{"formula": "Pm-3m MgPd(110) on F-43m ZnSe(110)", "xc": "r2SCAN+rVV10", "remark": "this method failed a lab check: work of separation", "work per unit area to separate the interface into two free surfaces [J/m²]": 1.16}